Crystal; Case; Functional; Remark; Unit-cell edge length a [Å]; c-axis lattice parameter [Å]
h-BN-like bulk GaN (layers kept flat) with 4.17% cation-site Be and 4.17% anion-site O substitution; 0 GPa, Ga46Be2N46O2 quasirandom supercell, single configuration; r2SCAN+rVV10; not checked against measurements; 3.278; 4.739